Si substituting for P (site 4 of 5) in In4Al4P5Sb3 (Pm) (1 in 10) was studied in PET-OMat-S (machine-learned potential), where its substitution energy equals 1.35 eV.